DFT results

DFT-PBEsol run on ferroelectric Pca21-phase Hf0.75Zr0.25O2 with uncompensated V_O (4.69% of O sites), zero external stress, random alloy modelled by one Hf24Zr8O61 SQS (remark: not checked against measurements) finished: Hill-averaged bulk modulus = 207 GPa, G_VRH = 104 GPa
transition-state theory on r²SCAN+rVV10 run on hydroxylated monoclinic HfO2(-111), with 2.3 terminal OH and 2.3 bridging OH per nm², reaction O-MoCl4* + H2O → O-MoCl3(OH)* + HCl (co-reactant's ligand exchange; following O-H* + MoCl5 → O-MoCl4* + HCl; the grafted Mo is bonded to two O of the surface), 1.31 nm² cell (remark: this method missed its lab check on barriers; a higher saddle may lie on the way; the barrier may be largely the molecule's release from another site) finished: log10 of the reaction rate per free site in s⁻¹ from the gas at 1 Torr and 400 °C = -2.7, lg(k/s⁻¹), adsorbed state → TS, at 100 °C = -13.8, lg(k/s⁻¹), adsorbed state → TS, at 200 °C = -8.1, lg(k/s⁻¹), adsorbed state → TS, at 300 °C = -4.4, lg(k/s⁻¹), adsorbed state → TS, at 400 °C = -1.8
r²SCAN+rVV10 run on charge-compensated Er-doped tetragonal ZrO2 (P42/nmc) with Er on 18.8% of cation sites and vacancies on 4.69% of O sites, zero external stress, random alloy modelled by one Zr26Er6O61 SQS (remark: nearer to cubic than to tetragonal) finished: effective coordination number of Er = 7.8, average first-shell bond length of Er = 2.314 Å, effective coordination number of Zr = 6.8, average first-shell bond length of Zr = 2.156 Å, effective coordination number of O = 3.6, average first-shell bond length of O = 2.180 Å
optB88-vdW//rev-vdW-DF2 run on Al(CH3)3 adsorbed on Al-terminated RuAl(100) precovered with 1.2 (EtCp) per nm², 1.61 nm² cell (remark: the same calculation in rev-vdW-DF2 missed its lab check on clean surfaces; the search may have missed a lower arrangement of the layer; the clean surface's cell may differ in width) finished: E_ads − E_ads(clean surface), positive if weaker = -0.01 eV
PBE0-D3(BJ)//ωB97X-D3(BJ) run on NCO⁺ + B(NCO)2 + 2e⁻ fragmentation channel of gas-phase B(NCO)3 under electron impact (remark: not checked against measurements) finished: thermodynamic energy threshold E_thr at 0 K = 17.26 eV
rev-vdW-DF2 run on dimerized Si(100)-(2×1) with each dimer atom's dangling bond saturated by one H, ordered monolayer of the alkene C10H20 (Si-H* + R-CH=CH2 → Si-CH2CH2R*, R = octyl), packing density 3.38 molecules/nm², 2 per supercell (remark: not checked against measurements) finished: ΔE_rxn per molecule (vs uncoated surface + gas, negative if favourable) = -2.04 eV, areal reaction energy ΔE/A (uncoated surface and gas as reference, ΔE < 0 favorable) = -6.9 eV/nm²
r²SCAN+rVV10 run on polar orthorhombic (Pca21) ZrO2 with Lu on 12.5% of the cation sites and compensating vacancies on 3.12% of the O sites, stress-free, one quasi-random Zr28Lu4O62 cell (remark: not checked against measurements; uncertain, as one strain is very soft) finished: Hill-averaged bulk modulus = 205 GPa, G_VRH = 80 GPa
scalar-relativistic r²SCAN run on copper–tantalum neutral-atom pair in isolation, unrestricted formalism, lowest electronic state obtained finished: expectation value of S² at a separation of 0.35 Å = 2.11, expectation value of S² at a separation of 0.4 Å = 2.05, expectation value of S² at a separation of 0.45 Å = 2.01, expectation value of S² at a separation of 0.5 Å = 2.01, expectation value of S² at a separation of 0.6 Å = 6.01, expectation value of S² at a separation of 0.7 Å = 6.02
ωB97M-V/SMD//B3LYP-D4 with no outer waters run on CoCl4(H2O)2⁻ (aq), octahedrally coordinated, singlet spin state (remark: a closed shell was kept, though an open one is lower; a structure keeps a stray imaginary mode) finished: IAO charge on Co = 1.21 e, IAO charge per coordinated Cl (avg.) = -0.62 e, IAO group charge averaged over the water ligands = 0.14 e, partial charge on the most positive H atom from intrinsic atomic orbital analysis = 0.433 e
DFT-r2SCAN run on amorphous mixed oxide of indium, gallium and zinc in the atomic proportions 1:1:2, O atom (bonded to 1 In, 1 Ga and 1 Zn at 1.87 to 2.10 Å), pristine, quenched model 6 (remark: such values missed their lab check; a learned potential made the glass; the sign means little, as η is near 1) finished: ¹⁷O C_Q = -4.41 MHz, asymmetry parameter η of the electric field gradient tensor = 0.92
DFT-r2SCAN run on a-InGaO (In:Ga = 3:1), In atom (bonded to 6 O; to 7 O without the defect; 3.97 Å from the defect) at interstitial H (charge -1; as H on metal; nearest metals In at 1.8 Å, In at 2.1 Å, In at 3.1 Å, In at 3.5 Å and In at 3.7 Å) (remark: not checked against measurements; a learned potential made the glass; usually not the lowest form at this charge; without the cell's charged background, about 0.2 eV higher per unit of positive charge; with the core hole its sign may differ) finished: initial-state In 1s binding energy relative to the average for indium in the defect-free film = -0.34 eV, initial-state chemical shift of the In 1s XPS binding energy from the same atom's defect-free value = -0.33 eV
r²SCAN-D4//ωB97X-D3(BJ) run on the gas-phase dissociative ionization e⁻ + ZnEt2(py) → ZnEt2⁺ + pyridine + 2 e⁻, py: pyridine (remark: not checked against measurements) finished: thermodynamic energy threshold E_thr at 0 K = 8.25 eV
r²SCAN-D4/SMD//B3LYP-D4 run on hydrolysis of the Ge–Cl bond of Ge(OH)3-Cl in water, neat H₂O, 3 added explicit H₂O, associative route other than the lowest-lying one located (remark: this method missed its lab check) finished: ΔG‡ at 25 °C (maximum rise in G from the reactants or any prior minimum) = 19.6 kJ mol⁻¹
DFT-PBEsol run on (Mg, Zr)-codoped wurtzite AlN (12.5% and 12.5% of cation sites, respectively) with alternating doped and undoped basal planes, σ = 0, Al36Mg6Zr6N48 supercell (remark: the same calculation in r2SCAN+rVV10 missed its lab check) finished: electromechanical coupling coefficient k_t² = 11.5 %
r²SCAN-D4/SMD//B3LYP-D4 run on cleavage of the Sn–O bond by H3PO4 in water for the Sn(OH)3-OSn(OH)3 cluster model of SnO2, 3 extra explicit H2O, [etchant] = 1 M, incoming ligand coordinates to the metal first (remark: this method missed its lab check; the change with temperature is unreliable; rough, as its top isn't a saddle; the metal has fewer neighbors than in many solids, so may react far more easily than its film; the metal may hold too few waters; ωB97M-V's barriers on metals are below measured ones; forms with a further bridge, which can be much lower, were left out) finished: per-bond log10 TST rate (rate in s⁻¹) for 1 M etchant at T = 80 °C = 6.6, per-bond log10 TST rate (rate in s⁻¹) for 1 M etchant at T = 160 °C = 7.7
DFT-r2SCAN run on aluminium nitride, beryllium replacing aluminum paired with an aluminum vacancy, net spin moment: 2 μB for charge +2, 1 μB for charge +1 (remark: the same atoms are lower as another defect; such values missed their lab check) finished: luminescence band width at 0 K for capture of an electron by the defect with charge +2 = 0.48 eV
r²SCAN on HSE06 geometries run on 4H-carborundum, phosphorus replacing silicon paired with a hydrogen interstitial defect, 4H polytype, charge +1, spin 1/2, on the hexagonal site of Si, about C3v symmetry, nucleus: P with 1 H at 1.75 Å and 3 C at 1.77 Å, part of the defect and with the most spin (remark: this charge is never the stable one; the isotropic part lacks core polarization) finished: isotropic component of the phosphorus-31 hyperfine tensor = 522 MHz, dipolar ³¹P hyperfine coupling T (A∥ = A_iso + 2T) = 190 MHz
PBE0-D3(BJ)//ωB97X-D3(BJ) run on dissociative electron ionisation of an isolated RuCl2Br2 molecule giving neutral RuClBr2, Cl⁺ and 2 outgoing electrons (remark: not checked against measurements) finished: thermodynamic energy threshold E_thr at 0 K = 15.45 eV
rev-vdW-DF2 run on CH3CH(CH3)NH2 adsorbed on Al/Ni-terminated NiAl(110) finished: change in zero-point energy upon adsorption = 0.06 eV, net adsorbate charge (Bader partitioning of the electron density) = -0.09 e, ΔΦ (after minus before adsorption) at one adsorbate per 0.94 nm² = -1.16 eV, highest harmonic wavenumber of the adsorbate = 3342 cm⁻¹
harmonic transition-state theory on rev-vdW-DF2 run on surface reaction CH3C(CH)OH_ads → CH3C(C)OH_ads + H_ads on single-crystal Rh(111) (remark: this method missed its lab check on barriers) finished: decadic logarithm of the forward rate coefficient in s⁻¹ at 200 °C = 13.0, decadic logarithm of the forward rate coefficient in s⁻¹ at 300 °C = 13.1, decadic logarithm of the forward rate coefficient in s⁻¹ at 400 °C = 13.1, log₁₀(k_−1/s⁻¹), reverse step, per site with θ = 1 for each reacting adsorbate, T = 300 °C = 7.0
ωB97M-V//ωB97X-D3(BJ) run on the gas-phase dissociative electron attachment e⁻ + GeH2(NH2) → GeH2⁻ + NH2 (remark: not checked against measurements) finished: thermodynamic energy threshold E_thr at 0 K = 1.47 eV
DFT-PBEsol run on adsorbate-free Ge(100) with tilted dimers in a p(2×2) arrangement, band of the Ge-Cl stretch of Cl bonded to Ge (one mode per cell) at the reacting site after the step HfCl4 → HfCl3* + Cl*, 1.3 nm² supercell (remark: not checked against measurements; the product may have lower forms) finished: integrated IR absorption intensity per cell, polarised along the surface normal = 3.9 km/mol
r²SCAN+rVV10 run on Hf0.5Zr0.5O2:Ge (polar orthorhombic, Pca2_1) with Ge on 3.12% of cation sites and 1.56% of O sites vacant, the vacancies uncompensated, zero external stress, random alloy modelled by one Zr16Hf15GeO63 SQS (remark: not checked against measurements) finished: Hill-averaged bulk modulus = 202 GPa, G_VRH = 108 GPa
PBEsol ΔSCF on r²SCAN+rVV10 geometries run on Mo(110) with half a monolayer of O adsorbed at three-fold hollows in a (2×1) pattern, surface O atom (bonded to 3 Mo, and to Mo of the adsorbate; 0.1 Å above the adsorbate-free surface's top heavy atom; one of 2 alike) beside reacted MoCl5 (split into Cl4Mo (on Mo and O) and Cl (on Mo)), at a coverage of 0.89/nm² (remark: its lab check passed, but had no case like this; other products may be lower) finished: O 1s core-level binding energy relative to E_F (calibrated against one experimental peak) = 530.95 eV
DFT-r2SCAN run on HfZrO4 (Pc), vacancy of Hf next to interstitial H, polar orthorhombic phase, Hf and Zr in alternate (001) planes, charge -1 (remark: such values missed their lab check) finished: initial-state chemical shift of the oxygen 1s binding energy for one atom 1.6 Å from the centre of the defect, referenced to the perfect lattice = 0.52 eV, initial-state chemical shift of the oxygen 1s binding energy for one atom 1.9 Å from the centre of the defect, referenced to the perfect lattice = 1.21 eV, initial-state chemical shift of the oxygen 1s binding energy for one atom 2.0 Å from the centre of the defect, referenced to the perfect lattice = -0.81 eV, initial-state chemical shift of the oxygen 1s binding energy for one atom 2.3 Å from the centre of the defect, referenced to the perfect lattice = -0.70 eV, initial-state chemical shift of the oxygen 1s binding energy for one atom 2.4 Å from the centre of the defect, referenced to the perfect lattice = 1.92 eV, initial-state chemical shift of the oxygen 1s binding energy for one atom 2.8 Å from the centre of the defect, referenced to the perfect lattice = 0.00 eV
LAK on r²SCAN geometries run on amorphous mixed oxide of indium, gallium and zinc in the atomic proportions 5:1:3, In atom (with a share of the trapped electrons; neighbours O at 2.07, 2.17, 2.21 and 2.23 Å; nearest metal Zn at 3.04 Å; 1.83 Å from the defect) at an O vacancy holding one H (charge -1; as H on metal; the missing O was bonded to 1 Ga and 2 Zn; nearest metals In at 1.6 Å, In at 1.8 Å, Zn at 1.9 Å, Zn at 3.5 Å and In at 3.6 Å) (remark: such values missed their lab check, which had only other elements; a learned potential made the glass; it may ionize in a larger cell; metals trap two of the electrons, and in HSE06 such forms are almost never as stable as charge +1) finished: ¹¹⁵In C_Q = -287 MHz, asymmetry parameter η of the electric field gradient tensor = 0.47
B2GP-PLYP-D3(BJ)//ωB97X-D3(BJ) run on gaseous SeH(iPr), name: hydrido(isopropyl)selenium (remark: not checked against measurements; the ion is at best metastable) finished: AEA (anion consists of loosely bound fragments) = -0.27 eV
DFT-r2SCAN run on the (323) twin boundary in θ-CuAl2 (remark: not checked against measurements) finished: ideal work of separation = 2.20 J/m²
DFT (LDA) run on perovskite SrHfO3 with 1 Sc and 1 Nb both substituting for Hf per 8 formula units, lowest arrangement found, stress-free, space group P-1, pseudocubic axes a ≤ b ≤ c, single domain at 0 K and fixed strain (remark: not checked against measurements) finished: effective dielectric constant along the b axis over a ±1 MV/cm field range = 32.8, P(1 MV/cm) − P(0) along b = 2.82 μC/cm2, volumetric capacitive energy density at 1 MV cm⁻¹ along b = 1.41 J/cm³
harmonic transition-state theory on rev-vdW-DF2 run on the reaction CHNCH* → CHNC* + H* on Ir(111) (remark: this method missed its lab check on barriers) finished: decadic logarithm of the forward rate coefficient in s⁻¹ at 200 °C = 7.5, decadic logarithm of the forward rate coefficient in s⁻¹ at 300 °C = 8.5, decadic logarithm of the forward rate coefficient in s⁻¹ at 400 °C = 9.2, log₁₀(k_−1/s⁻¹), reverse step, per site with θ = 1 for each reacting adsorbate, T = 300 °C = 7.7
DFT-r2SCAN run on cubic strontium titanium trioxide (Pm-3m), cubic perovskite-type, shear loading on the (001)[110] system, other σ_ij = 0 (remark: in r2SCAN the structure is unstable, or nearly so, even before it's strained) finished: length of the most stretched Sr–O bond at 0% shear strain = 2.762 Å, length of the most stretched Sr–O bond at 1.4% shear strain = 2.776 Å, length of the most stretched Sr–O bond at 3.5% shear strain = 2.797 Å, length of the most stretched Sr–O bond at 7% shear strain = 2.835 Å, length of the most stretched Sr–O bond at 10.5% shear strain = 2.874 Å, length of the most stretched Sr–O bond at 14% shear strain = 2.916 Å
DFT-r2SCAN run on charge-compensated Nd-doped tetragonal HfO2 (P42/nmc) with Nd on 6.25% of cation sites and vacancies on 1.56% of O sites, epitaxially strained to the (001) plane of the polar phase at -2% biaxial strain, in its own lowest-energy orientation, single Hf30Nd2O63 SQS (remark: not checked against measurements; the tetragonal cell is distorted, and is tetragonal only on average) finished: mean optical dielectric constant = 4.71